DFT results

Calculations on interstitial Al in C (Fd-3m) (charge +2, 1 unpaired electron) with r2SCAN yield a smallest eigenvalue of the on-site force-constant matrix of Al of 36.4 eV/Å², an Al self-force constant in the principal direction of intermediate stiffness of 46.1 eV/Å² and a largest eigenvalue of the on-site force-constant matrix of Al of 69.5 eV/Å².
Calculations on Al on Ga's site in alpha-Ga2O3 (R-3c) (neutral) with r2SCAN yield a smallest eigenvalue of the on-site force-constant matrix of Al of 16.3 eV/Å², an Al self-force constant in the principal direction of intermediate stiffness of 18.6 eV/Å² and a largest eigenvalue of the on-site force-constant matrix of Al of 18.6 eV/Å².